DFT results

sodium hafnium fluoride Na7Hf6F31 (R-3) by DFT-r2SCAN => E_form -3.79 eV/atom
BeMoSSe2 (P3m1) by HSE06+D3 => computed VBM–CBM gap 1.22 eV
tungsten oxide WO3 (P6mm) by DFT-r2SCAN => E_form -2.29 eV/atom [measured: WO3 (P21/c): formation enthalpy = -200 kcal/mol]
F2OSn (C2/c) by r2SCAN+rVV10, calibrated => isomer shift δ(¹¹⁹Sn) 0.14 mm/s